DFT results

- o-HfO2 (space group Pca21, #29), under an applied pressure of 8 GPa: MACE-MPA-0 (machine-learned potential) relative enthalpy ΔH vs. the P42/nmc polymorph -19.97 meV/atom
- ferroelectric orthorhombic ZrO2, under an applied pressure of 7.5 GPa: MACE-MPA-0 (machine-learned potential) relative enthalpy ΔH vs. the P42/nmc polymorph -14.76 meV/atom